1. HF2⁻ attack on a Ge(OH)F2-OGe(OH)3 cluster representing GeO2 with Ge–O bond rupture in aqueous medium, 3 further explicit waters, etchant at 1 mol/L, associative path: ωB97M-V/SMD//B3LYP-D4 (remark: this method missed its lab check) electronic energy of intermediate 1 (adduct) referenced to the infinitely separated reactants -91.1 kJ/mol, ΔE(TS2) relative to separated reactants, Ge-F bond formation with H transfer -82.1 kJ/mol, Eel(INT2, adduct) − Eel(separated reactants) -116.5 kJ/mol, ΔEel of the Ge–O bond-breaking transition state TS3 vs. separated reactants -96.1 kJ/mol, Eel(INT3, adduct) − Eel(separated reactants) -117.6 kJ/mol
2. Si-C bond scission of SiF3-CH2Cl by water in aqueous solution (cluster model of an as-made or plasma-exposed low-k film), 3 further explicit waters, in pure water, associative path: ωB97M-V/SMD//B3LYP-D4 (remark: this method missed its lab check) electronic energy of intermediate 1 (adduct) referenced to the infinitely separated reactants -33.5 kJ/mol, relative electronic energy of TS2 (H transfer, separated reactants as zero) -28.7 kJ/mol, Eel(INT2, adduct) − Eel(separated reactants) -39.9 kJ/mol, E_elec of the Si–C cleavage/H-transfer transition state TS3 relative to the sum of the isolated reactant energies 93.0 kJ/mol, relative electronic energy of the product complex (separated reactants set to zero) -131.6 kJ/mol